Relaxed structures from a DFT study of Ga on Al's site near the interface of amorphous Al2O3 on amorphous In3GaZn2O8

They can include metastable forms and reference structures, such as a clean host or a free molecule. Learned potentials proposed many of the starting structures, and made any amorphous part.

A periodic cell (Al51Ga11In30O158Zn20), relaxed in HSE06:
270
Lattice="11 0 0 0 11 0 0 0 26.1985" pbc="T T T"
O 0.325 10.056 0.198
O 7.525 9.456 0.252
In 8.262 3.505 0.372
In 2.579 3.761 0.649
O 5.542 7.173 0.626
Zn 6.898 0.214 0.796
Zn 3.579 0.347 0.758
O 9.236 5.159 1.027
Ga 5.747 5.287 1.048
O 5.982 3.188 1.145
In 3.469 7.462 1.084
O 1.314 7.703 1.129
In 9.372 9.084 1.086
O 3.873 5.22 1.418
In 0.097 6.004 1.402
Zn 0.064 2.412 1.596
O 9.191 2.253 1.71
O 3.272 9.679 1.738
O 3.31 2.038 1.915
Zn 1.334 9.7 1.937
O 1.051 3.977 2.262
O 5.868 0.124 2.448
O 9.466 7.479 2.412
O 0.877 0.794 2.57
O 8.872 10.486 2.595
Zn 8.472 5.71 2.727
In 5.364 2.127 2.789
O 6.528 5.661 2.77
O 3.928 7.278 3.138
Zn 4.161 5.187 3.418
Ga 10.348 0.084 3.502
Ga 2.366 1.528 3.466
Zn 8.896 2.703 3.541
O 0.595 6.501 3.605
O 0.269 9.435 3.631
In 4.29 9.452 3.558
O 7.174 1.962 3.958
O 9.459 4.489 4.029
Ga 10.223 7.725 4.114
O 4.747 3.513 4.205
O 6.155 8.938 4.21
In 7.287 10.698 4.168
O 3.565 0.36 4.289
In 0.675 4.442 4.305
Zn 2.342 7.106 4.291
O 10.036 1.46 4.625
In 6.463 6.913 4.596
O 2.696 5.273 4.834
O 1.795 2.58 4.866
O 8.567 7.139 5.017
O 2.981 8.707 5.224
Zn 1.214 9.477 5.374
In 6.354 2.89 5.631
O 8.837 10.161 5.626
O 6.887 4.997 5.695
O 10.869 8.093 5.888
Zn 4.378 0.508 6.045
O 6.407 0.503 6.024
In 8.993 4.986 6.061
In 3.172 3.855 6.177
O 0.138 4.858 6.285
O 5.213 6.958 6.29
In 9.152 1.034 6.507
Zn 1.195 1.58 6.49
O 4.569 2.386 6.625
O 8.143 2.954 6.789
In 8.918 8.406 6.864
O 1.205 10.656 6.852
Zn 0.417 6.578 7.059
In 3.93 8.284 7.118
Zn 5.89 5.474 7.321
O 10.629 2.023 7.454
O 9.381 6.411 7.645
O 4.356 10.315 7.62
O 2.166 2.814 7.723
O 1.836 7.771 7.843
O 7.212 8.76 8.002
In 6.485 10.78 8.038
O 4.214 4.705 8.094
Ga 0.961 9.467 8.201
O 8.406 0.58 8.47
In 4.035 2.546 8.707
O 10.226 9.104 8.754
In 7.819 2.798 8.89
O 6.871 4.832 8.942
O 5.988 1.734 8.966
In 0.393 2.975 9.052
O 4.395 8.061 9.228
Zn 8.679 5.619 9.264
O 9.514 3.875 9.758
Zn 2.334 7.552 9.792
O 1.86 9.669 9.81
In 6.578 8.172 9.894
In 3.994 10.132 9.867
O 3.297 1.096 10.025
In 4.876 5.213 10.049
O 6.104 10.196 10.202
In 9.245 0.168 10.313
O 10.904 1.331 10.348
Ga 10.178 8.081 10.327
O 1.793 3.685 10.378
O 8.531 7.217 10.427
O 0.568 6.937 10.584
Zn 1.535 0.427 10.67
O 4.617 3.285 10.732
O 8.007 1.804 10.943
Zn 5.997 1.728 10.974
O 3.237 6.316 11.024
O 6.016 6.54 11.147
O 9.861 9.533 11.534
Ga 2.998 2.747 11.57
In 1.46 5.298 11.678
In 9.319 3.129 11.912
O 3.696 9.525 12.007
Zn 7.859 6.436 12.167
O 2.089 1.307 12.335
In 4.474 7.484 12.311
O 10.842 4.379 12.607
O 7.933 4.572 12.623
O 5.303 1.254 12.694
O 6.19 8.579 12.735
O 2.827 4.115 12.815
Zn 5.466 10.363 12.816
O 10.009 1.514 13.264
Ga 9.898 8.945 13.322
O 8.643 7.608 13.528
Ga 0.824 1.393 13.622
In 2.418 9.398 13.638
O 0.589 8.234 13.65
O 3.363 7.512 14.012
Ga 5.853 2.063 14.229
O 5.621 3.907 14.217
Al 0.049 4.238 14.342
Al 7.461 4.227 14.287
Zn 3.76 4.481 14.376
O 7.662 2.442 14.485
O 1.245 10.858 14.538
In 7.087 8.554 14.614
O 6.32 10.504 14.677
O 0.889 2.777 14.795
O 1.253 5.411 14.805
O 9.415 9.96 14.817
O 9.456 4.513 15.068
Ga 0.754 7.136 15.128
In 9.11 1.121 15.204
O 7.241 5.675 15.388
O 3.083 9.425 15.68
O 5.202 1.599 15.941
O 3.984 5.791 15.882
Al 3.647 7.673 15.881
O 5.589 7.683 15.929
Al 8.923 5.935 16.001
O 10.085 7.288 15.95
Al 6.109 0.093 16.302
O 2.938 3.528 16.283
Al 9.683 9.015 16.346
Al 1.794 10.498 16.254
Al 5.701 5.851 16.399
Al 2.219 5.231 16.542
O 1.959 7.107 16.482
Al 1.185 2.612 16.578
O 7.987 8.567 16.631
O 10.319 2.026 16.72
O 7.794 0.427 16.782
O 2.032 1.107 16.866
O 0.252 9.718 16.931
Al 4.461 2.892 16.967
O 0.525 4.262 17.107
O 5.671 4.192 17.234
Al 9.731 3.56 17.431
O 5.455 9.878 17.394
Al 6.456 8.286 17.501
O 8.841 5.146 17.579
O 7.98 2.888 17.851
O 3.936 7.771 17.898
O 6.583 6.421 17.956
Al 7.204 4.459 18.123
O 2.555 10.238 18.212
Al 7.88 1.23 18.349
O 2.472 5.3 18.345
Al 4.068 9.428 18.369
O 4.157 2.029 18.455
Al 2.504 1.113 18.708
Al 0.8 9.611 18.669
O 1.376 2.55 18.763
Al 2.663 6.96 18.837
Al 1.066 4.378 19.031
O 6.432 0.621 19.176
O 10.138 3.475 19.222
O 1.294 8.004 19.176
O 6.759 8.559 19.254
O 10.11 9.095 19.257
O 9.291 0.875 19.363
Al 10.845 1.847 19.54
O 10.997 5.75 19.457
O 0.753 0.199 19.559
Al 7.165 6.827 19.685
O 7.432 4.769 19.876
Al 9.384 5.048 19.944
Al 10.626 7.44 19.9
Al 5.032 1.57 19.964
O 8.878 6.822 20.015
O 4.487 9.408 20.151
Al 6.335 10.02 20.299
Al 9.443 10.35 20.259
O 3.309 0.898 20.399
O 3.39 6.789 20.471
O 1.823 4.298 20.85
O 5.891 6.429 20.88
O 5.855 2.872 20.961
O 7.933 10.219 21.067
O 0.421 1.903 21.268
Al 6.086 4.676 21.318
Al 4.764 7.794 21.252
O 5.529 0.409 21.395
Al 0.917 0.191 21.46
Al 3.754 10.514 21.483
O 9.77 4.661 21.634
Al 2.898 5.516 21.576
O 0.082 7.454 21.621
O 2.047 9.836 21.559
O 10.374 10.409 21.733
O 6.1 8.829 21.962
Al 1.349 3.112 22.061
O 4.311 4.609 22.203
Al 6.451 1.73 22.286
Al 1.649 8.152 22.367
Al 0.051 5.769 22.503
O 3.573 8.237 22.565
Al 7.504 9.581 22.649
O 8.116 2.292 22.686
O 1.831 6.3 22.743
O 7.131 4.857 22.834
O 2.727 2.429 23.005
Al 8.766 4.086 22.971
O 0.598 4.052 23.303
O 3.937 10.919 23.293
O 0.977 0.418 23.432
Al 10.399 9.984 23.422
Al 4.1 3.428 23.51
O 8.922 8.898 23.462
O 7.002 0.086 23.578
O 5.541 2.403 23.686
O 9.792 5.899 23.776
Al 2.608 0.872 23.872
O 0.694 8.796 23.852
O 4.955 6.426 24.133
Al 8.464 1.452 24.236
Al 6.505 5.758 24.243
Al 4.092 7.896 24.196
Al 5.371 10.8 24.335
Al 9.201 7.384 24.413
O 9.783 0.304 24.55
O 9.303 3.367 24.588
O 7.506 7.114 24.835
O 5.336 9.095 24.801
Al 0.042 3.83 24.937
Al 0.488 0.591 25.336
O 3.98 3.394 25.298
O 2.773 8.047 25.339
O 2.309 0.623 25.547
O 7.424 1.782 25.647
Al 5.655 2.585 25.591
O 6.577 4.615 25.593
Al 0.971 8.404 25.613
O 5.157 0.755 25.821
O 0.399 2.307 25.834
O 10.207 7.779 25.799
Al 6.496 8.207 25.81
O 0.997 4.912 25.961

A periodic cell (Al51Ga11In30O158Zn20), relaxed in HSE06:
270
Lattice="11 0 0 0 11 0 0 0 26.1985" pbc="T T T"
O 7.54 9.464 0.245
O 0.331 10.057 0.204
In 8.246 3.519 0.397
O 5.533 7.18 0.613
In 2.584 3.748 0.659
Zn 6.931 0.225 0.802
Zn 3.604 0.335 0.772
O 9.246 5.165 1.025
Ga 5.743 5.298 1.046
O 5.996 3.193 1.139
In 3.465 7.462 1.095
O 1.313 7.707 1.136
In 9.383 9.086 1.082
O 3.872 5.219 1.415
In 0.104 6.005 1.419
Zn 0.06 2.407 1.614
O 9.188 2.254 1.709
O 3.273 9.668 1.746
O 3.305 2.031 1.918
Zn 1.336 9.709 1.949
O 1.054 3.966 2.272
O 5.863 0.126 2.428
O 9.466 7.483 2.402
O 0.871 0.787 2.571
O 8.863 10.495 2.577
Zn 8.472 5.721 2.725
In 5.365 2.124 2.773
O 6.533 5.666 2.752
O 3.915 7.26 3.149
Zn 4.134 5.171 3.42
Ga 10.333 0.079 3.501
Ga 2.354 1.531 3.475
Zn 8.882 2.703 3.541
O 0.577 6.492 3.607
O 0.255 9.432 3.632
In 4.263 9.434 3.581
O 7.168 1.955 3.951
O 9.447 4.488 4.023
Ga 10.209 7.724 4.111
O 4.742 3.503 4.176
O 6.141 8.926 4.189
In 7.261 10.694 4.155
O 3.527 0.337 4.288
In 0.656 4.426 4.311
Zn 2.321 7.092 4.298
O 10.043 1.47 4.613
In 6.438 6.901 4.585
O 2.675 5.259 4.834
O 1.778 2.572 4.882
O 8.546 7.135 4.997
O 2.944 8.691 5.229
Zn 1.187 9.48 5.385
In 6.314 2.885 5.613
O 8.822 10.165 5.593
O 6.862 4.996 5.681
O 10.842 8.091 5.889
Zn 4.33 0.507 6.043
O 6.348 0.486 5.989
In 8.966 4.975 6.056
In 3.118 3.878 6.223
O 0.116 4.853 6.284
O 5.171 6.941 6.266
In 9.155 1.041 6.481
Zn 1.165 1.584 6.519
O 4.523 2.392 6.607
O 8.115 2.943 6.746
In 8.886 8.401 6.834
O 1.165 10.651 6.868
Zn 0.376 6.57 7.066
In 3.891 8.254 7.12
Zn 5.856 5.469 7.31
O 10.6 2.032 7.484
O 9.348 6.408 7.636
O 4.316 10.287 7.602
O 2.13 2.811 7.748
O 1.79 7.756 7.858
O 7.179 8.737 7.965
In 6.443 10.751 7.995
O 4.168 4.708 8.079
Ga 0.934 9.46 8.218
O 8.363 0.552 8.394
In 4.009 2.526 8.697
In 7.775 2.771 8.843
O 10.187 9.126 8.777
O 5.957 1.703 8.922
O 6.821 4.816 8.916
In 0.366 2.992 9.103
Zn 8.635 5.586 9.247
O 4.372 8.023 9.215
O 9.434 3.83 9.705
Zn 2.261 7.508 9.812
O 1.835 9.637 9.828
In 6.55 8.137 9.858
In 3.968 10.093 9.854
O 3.287 1.056 9.99
In 4.808 5.207 10.045
In 9.257 0.092 10.186
O 6.079 10.163 10.173
O 10.883 1.293 10.327
Ga 10.137 8.052 10.333
O 1.801 3.745 10.383
O 8.489 7.192 10.401
O 0.509 6.904 10.612
Zn 1.529 0.423 10.659
O 4.607 3.256 10.701
Zn 5.952 1.654 10.926
O 7.963 1.686 10.882
O 3.194 6.316 11.047
O 5.984 6.519 11.131
O 9.799 9.519 11.5
Ga 2.975 2.779 11.553
In 1.414 5.314 11.827
In 9.201 2.985 11.872
O 3.72 9.535 12.011
Zn 7.837 6.427 12.153
O 2.091 1.321 12.306
In 4.458 7.482 12.295
O 10.83 4.009 12.421
O 7.931 4.558 12.605
O 5.346 1.221 12.691
O 6.201 8.537 12.74
O 2.904 4.106 12.825
Zn 5.515 10.333 12.796
O 10.016 1.421 13.302
Ga 9.883 8.999 13.291
O 8.673 7.605 13.508
Ga 0.835 1.447 13.599
O 0.607 8.432 13.638
In 2.462 9.473 13.658
O 0.943 5.644 13.984
O 3.388 7.542 14.018
Al 10.959 4.225 14.146
Ga 5.897 2.04 14.213
O 5.667 3.884 14.25
Al 7.503 4.222 14.281
Zn 3.827 4.463 14.376
O 7.703 2.427 14.461
In 7.106 8.517 14.61
O 1.346 10.971 14.578
O 0.935 2.889 14.735
O 6.348 10.47 14.685
O 9.417 9.956 14.826
Ga 0.745 7.131 14.945
O 9.45 4.517 15.013
In 9.137 1.099 15.21
O 7.268 5.696 15.366
O 3.039 9.381 15.734
O 5.249 1.576 15.937
O 4.04 5.766 15.908
O 10.136 7.288 15.9
Al 3.633 7.637 15.865
Al 8.96 5.955 15.955
O 5.603 7.68 15.956
Al 6.149 0.069 16.305
O 3.01 3.524 16.286
O 1.933 6.887 16.287
Al 9.727 8.998 16.323
Al 1.809 10.537 16.28
Al 5.757 5.854 16.402
Al 1.215 2.651 16.493
O 8.033 8.539 16.631
O 10.377 2.081 16.678
Al 2.382 5.185 16.717
O 7.828 0.425 16.794
O 2.037 1.156 16.897
O 0.266 9.741 16.944
Al 4.54 2.871 16.963
O 0.652 4.316 17.052
O 5.729 4.187 17.234
Al 9.773 3.581 17.416
O 5.477 9.861 17.401
O 8.885 5.159 17.534
Al 6.506 8.286 17.501
O 8.035 2.898 17.848
O 3.854 7.764 17.882
O 6.617 6.418 17.965
Al 7.258 4.47 18.12
O 2.572 10.276 18.224
Al 7.907 1.243 18.354
Al 4.067 9.422 18.351
O 4.197 2.045 18.461
O 2.545 5.308 18.47
Al 2.533 1.154 18.722
Al 0.817 9.639 18.68
O 1.42 2.589 18.838
Al 2.689 6.978 18.95
Al 1.094 4.386 19.093
O 6.457 0.63 19.169
O 10.192 3.51 19.199
O 1.311 8.021 19.167
O 6.786 8.559 19.255
O 10.137 9.114 19.281
O 9.32 0.907 19.371
O 0.025 5.774 19.45
O 0.767 0.222 19.579
Al 10.879 1.871 19.56
Al 7.191 6.83 19.695
O 7.48 4.776 19.874
Al 10.647 7.46 19.91
Al 5.063 1.576 19.974
Al 9.418 5.066 19.958
O 8.905 6.834 20.028
O 4.504 9.4 20.142
Al 6.354 10.024 20.29
Al 9.467 10.379 20.268
O 3.337 0.914 20.406
O 3.406 6.811 20.554
O 1.812 4.343 20.917
O 5.907 6.425 20.878
O 5.892 2.873 20.973
O 7.951 10.236 21.06
O 0.423 1.922 21.296
Al 6.113 4.672 21.329
Al 4.799 7.804 21.292
O 5.551 0.407 21.387
Al 0.93 0.208 21.48
Al 3.772 10.519 21.482
O 9.815 4.661 21.635
O 0.129 7.451 21.624
O 2.059 9.85 21.559
Al 2.919 5.529 21.652
O 10.386 10.427 21.749
O 6.135 8.831 21.961
Al 1.349 3.123 22.099
O 4.334 4.602 22.22
Al 6.487 1.717 22.305
Al 1.674 8.176 22.392
Al 0.084 5.778 22.524
O 3.596 8.287 22.585
Al 7.525 9.605 22.647
O 8.145 2.319 22.697
O 7.155 4.877 22.837
O 1.856 6.328 22.811
O 2.734 2.436 23.021
Al 8.8 4.13 22.988
O 0.609 4.069 23.341
O 3.957 10.939 23.29
O 0.995 0.429 23.442
Al 10.41 10.003 23.438
Al 4.119 3.418 23.522
O 8.937 8.914 23.466
O 7.005 0.104 23.561
O 5.561 2.402 23.691
O 9.774 5.905 23.756
Al 2.626 0.875 23.885
O 0.706 8.816 23.861
O 4.966 6.449 24.097
Al 6.511 5.774 24.242
Al 4.102 7.916 24.213
Al 8.524 1.52 24.257
Al 5.388 10.814 24.336
Al 9.201 7.395 24.411
O 9.804 0.327 24.564
O 9.323 3.371 24.606
O 7.51 7.129 24.837
O 5.346 9.112 24.808
Al 0.059 3.828 24.972
O 3.991 3.389 25.305
O 2.779 8.053 25.349
Al 0.511 0.591 25.354
O 2.33 0.61 25.557
O 7.441 1.794 25.647
Al 5.667 2.581 25.593
O 6.578 4.634 25.591
Al 0.977 8.407 25.622
O 5.171 0.762 25.825
O 10.217 7.781 25.789
Al 6.502 8.22 25.816
O 0.429 2.308 25.854
O 1.009 4.919 25.982

A periodic cell (Al51Ga11In30O158Zn20, charge -1, net moment 1 μB), relaxed in HSE06:
270
Lattice="11 0 0 0 11 0 0 0 26.1985" pbc="T T T"
O 7.532 9.463 0.231
O 0.329 10.057 0.182
In 8.239 3.516 0.393
In 2.582 3.759 0.648
O 5.532 7.183 0.607
Zn 6.923 0.226 0.793
Zn 3.588 0.347 0.758
O 9.239 5.166 1.01
Ga 5.742 5.3 1.039
O 5.987 3.185 1.13
In 3.459 7.467 1.08
O 1.303 7.704 1.114
In 9.374 9.079 1.078
O 3.871 5.225 1.405
In 0.104 5.994 1.411
Zn 0.059 2.408 1.599
O 9.186 2.257 1.706
O 3.268 9.676 1.727
O 3.303 2.039 1.904
Zn 1.33 9.705 1.934
O 1.046 3.978 2.251
O 5.869 0.132 2.422
O 9.467 7.478 2.4
O 0.872 0.792 2.563
O 8.869 10.492 2.574
O 6.531 5.663 2.745
Zn 8.474 5.714 2.721
In 5.363 2.128 2.781
O 3.913 7.274 3.13
Zn 4.157 5.19 3.417
Ga 10.338 0.079 3.503
Ga 2.362 1.528 3.465
Zn 8.892 2.701 3.546
O 0.589 6.496 3.595
O 0.261 9.432 3.622
In 4.275 9.444 3.562
O 7.17 1.96 3.954
O 9.456 4.49 4.019
Ga 10.218 7.721 4.11
O 4.747 3.515 4.184
O 6.153 8.933 4.178
In 7.275 10.699 4.162
O 3.563 0.358 4.277
In 0.669 4.436 4.305
Zn 2.333 7.103 4.301
O 10.035 1.461 4.621
In 6.46 6.911 4.593
O 2.687 5.268 4.824
O 1.788 2.58 4.864
O 8.565 7.136 5.006
O 2.972 8.707 5.221
Zn 1.203 9.477 5.374
In 6.337 2.891 5.628
O 8.833 10.16 5.609
O 6.876 4.999 5.686
O 10.867 8.086 5.882
Zn 4.363 0.507 6.045
O 6.392 0.499 6.019
In 8.983 4.979 6.06
In 3.149 3.876 6.202
O 0.131 4.854 6.284
O 5.203 6.963 6.283
In 9.137 1.033 6.504
Zn 1.186 1.579 6.491
O 4.546 2.389 6.615
O 8.133 2.957 6.784
In 8.91 8.408 6.861
O 1.197 10.653 6.854
Zn 0.402 6.574 7.069
In 3.917 8.281 7.126
Zn 5.883 5.484 7.319
O 10.617 2.011 7.458
O 9.369 6.41 7.642
O 4.34 10.319 7.629
O 2.147 2.815 7.734
O 1.823 7.766 7.852
O 7.2 8.768 8.001
In 6.471 10.783 8.042
O 4.2 4.704 8.085
Ga 0.948 9.463 8.203
O 8.388 0.594 8.473
In 4.023 2.538 8.702
O 10.212 9.096 8.755
In 7.806 2.802 8.891
O 6.857 4.835 8.942
O 5.971 1.731 8.967
In 0.367 2.974 9.057
O 4.383 8.055 9.239
Zn 8.666 5.624 9.265
O 9.501 3.885 9.78
Zn 2.321 7.543 9.801
O 1.841 9.671 9.818
In 6.565 8.165 9.891
In 3.972 10.135 9.87
O 3.265 1.106 10.035
In 4.861 5.218 10.042
O 6.083 10.192 10.236
In 9.209 0.163 10.327
Ga 10.169 8.08 10.334
O 10.863 1.346 10.382
O 1.758 3.678 10.395
O 8.523 7.212 10.442
O 0.558 6.931 10.601
Zn 1.493 0.423 10.671
O 4.602 3.286 10.733
Zn 5.983 1.75 10.977
O 7.986 1.821 10.965
O 3.222 6.303 11.036
O 6.011 6.525 11.169
Ga 2.977 2.728 11.557
O 9.872 9.524 11.556
In 1.436 5.289 11.693
In 9.32 3.133 11.926
O 3.691 9.502 12.008
Zn 7.846 6.438 12.18
O 2.075 1.284 12.339
In 4.467 7.467 12.318
O 5.282 1.228 12.687
O 10.816 4.397 12.674
O 7.94 4.578 12.688
Zn 5.486 10.343 12.746
O 2.798 4.088 12.815
O 6.188 8.562 12.761
O 10.013 1.532 13.305
Ga 9.907 8.923 13.331
Ga 0.83 1.382 13.638
O 8.646 7.589 13.559
In 2.423 9.391 13.641
O 0.598 8.22 13.677
O 3.364 7.505 14.027
Ga 5.836 1.98 14.241
O 5.551 3.837 14.22
Al 7.326 4.185 14.277
Al 0.087 4.217 14.395
Zn 3.703 4.439 14.394
O 7.636 2.43 14.504
In 7.102 8.585 14.618
O 1.249 10.845 14.552
O 6.333 10.538 14.675
O 0.941 2.758 14.817
O 1.296 5.402 14.821
O 9.415 9.948 14.824
Ga 0.772 7.121 15.147
In 9.12 1.127 15.22
O 9.572 4.43 15.295
O 7.255 5.601 15.414
O 3.098 9.416 15.693
O 3.994 5.782 15.888
Al 3.658 7.663 15.881
O 5.61 7.668 15.925
O 5.207 1.579 15.973
Al 8.929 5.92 16.036
O 10.095 7.271 15.963
Al 6.13 0.085 16.319
O 2.963 3.519 16.298
Al 9.695 9.003 16.347
Al 1.807 10.487 16.258
Al 5.702 5.842 16.415
O 1.972 7.1 16.509
Al 1.218 2.596 16.606
Al 2.24 5.223 16.565
O 7.998 8.557 16.638
O 10.358 2.01 16.739
O 7.817 0.416 16.791
O 2.066 1.09 16.874
O 0.264 9.707 16.934
Al 4.476 2.881 16.984
O 0.583 4.268 17.116
Al 9.757 3.605 17.325
O 5.674 4.187 17.254
O 5.47 9.864 17.395
Al 6.465 8.273 17.502
O 8.852 5.187 17.648
O 8 2.901 17.798
O 3.954 7.762 17.9
O 6.583 6.418 17.96
Al 7.217 4.454 18.126
O 2.565 10.226 18.226
Al 7.896 1.253 18.34
O 2.501 5.294 18.365
Al 4.078 9.419 18.365
O 4.164 2.025 18.472
Al 2.514 1.102 18.718
Al 0.808 9.612 18.671
O 1.4 2.547 18.751
Al 2.667 6.962 18.834
Al 1.073 4.378 19.024
O 6.444 0.634 19.164
O 10.159 3.488 19.168
O 1.3 8.008 19.181
O 6.766 8.556 19.253
O 10.115 9.102 19.257
O 9.294 0.89 19.363
O 0.016 5.764 19.446
O 0.758 0.207 19.543
Al 10.848 1.861 19.504
Al 7.17 6.824 19.688
O 7.429 4.76 19.877
Al 9.395 5.049 19.888
Al 10.627 7.445 19.896
Al 5.042 1.568 19.974
O 8.883 6.823 20.008
O 4.494 9.406 20.145
Al 6.34 10.021 20.289
Al 9.446 10.363 20.252
O 3.305 0.897 20.412
O 3.392 6.796 20.472
O 1.82 4.302 20.848
O 5.893 6.426 20.877
O 5.866 2.862 20.971
O 7.936 10.226 21.058
O 0.421 1.914 21.244
Al 6.093 4.668 21.314
Al 4.77 7.793 21.251
Al 0.923 0.205 21.446
O 5.532 0.402 21.381
O 2.042 9.836 21.544
Al 3.754 10.504 21.481
O 9.778 4.664 21.594
Al 2.899 5.518 21.568
O 0.077 7.463 21.616
O 10.378 10.423 21.724
O 6.109 8.825 21.953
Al 1.34 3.117 22.055
O 4.312 4.609 22.191
Al 6.469 1.711 22.3
Al 1.647 8.16 22.358
Al 0.045 5.773 22.476
O 3.575 8.254 22.558
Al 7.501 9.596 22.642
O 8.129 2.311 22.679
O 1.827 6.305 22.731
O 7.133 4.867 22.828
O 2.722 2.443 23.001
Al 8.783 4.127 22.957
O 0.581 4.056 23.295
O 3.936 10.928 23.283
O 0.984 0.432 23.416
O 8.922 8.911 23.45
Al 10.399 9.998 23.412
O 6.98 0.098 23.548
Al 4.104 3.432 23.502
O 5.543 2.408 23.679
O 9.757 5.898 23.734
O 0.695 8.809 23.839
Al 2.612 0.884 23.864
O 4.948 6.43 24.106
Al 8.524 1.533 24.245
Al 6.5 5.767 24.233
Al 4.089 7.902 24.189
Al 5.37 10.806 24.327
Al 9.191 7.39 24.392
O 9.793 0.325 24.538
O 9.308 3.369 24.58
O 7.497 7.128 24.817
O 5.331 9.101 24.791
Al 0.048 3.825 24.938
Al 0.498 0.59 25.332
O 3.981 3.396 25.288
O 2.767 8.046 25.326
O 2.317 0.625 25.538
O 7.434 1.792 25.632
Al 5.655 2.582 25.58
O 6.573 4.63 25.584
Al 0.965 8.405 25.602
O 5.159 0.76 25.81
O 0.399 2.304 25.83
O 10.203 7.783 25.771
Al 6.494 8.219 25.802
O 1.001 4.913 25.95
